DFT results

| Compound | Space group | Theory | Volume [Å^3/atom] |
|---|---|---|---|
| yttrium scandium aluminum nitride (YScAl₂N₄) | Pmmm, No. 47 | r2SCAN+rVV10 | 11.0 |